Computed values

formula	space group	system	experimental value	method	remark	result
Sc2RhPd	P4/mmm	(110) surface, 11.3 Å film	-	PBEsol	-	γ_surf 1.49 J m⁻²
AlSi6CGe6	P1	small pair separation	-	LDA	doubtful: it includes the strain energy of another functional's geometry	pair interaction energy E_int (negative values indicate attraction) -0.177 eV
Mo10Si5P	C2	neutral Mo-on-Si antisite defect (next to 10 Mo), 32-site supercell	-	BEEF-vdW	-	average DOS within approximately ±0.4 eV of the Fermi level 0.699 states/eV per atom
SnAl2O4	Ama2	neutral vacancy on the Al sublattice, 42-atom supercell, referenced to the pure elements	-	r2SCAN+rVV10	-	energy of formation 9.33 eV
ZrSnTe4	P2/m	-	-	r2SCAN+D3(BJ)	-	unit-cell parameter a 6.680 angstrom; lattice parameter b 3.980 angstrom; lattice parameter c 7.300 angstrom; mass density 6.164 g/cm3; mean distance to the closest neighbouring atom 2.913 angstrom; β (conventional cell) 90.32 degrees
Ba2UMnO6	Fm-3m	-	-	TM	-	max. atomic spin moment ms 4.068 μ_B
tin(II) oxide	Pca2_1	atomically thin sheet, 1 monolayer	SnO (P4/nmm): electron affinity 3.8 eV (printed film about 4 nm thick, UPS)	EV93	-	electron affinity (EA) 2.05 eV
RbKNaSb	F-43m	substitutional Bi impurity at the Sb site, 1 in every 8 substituted	-	OFR2	doubtful: it includes the strain energy of another functional's geometry	substitution energy 0.18 eV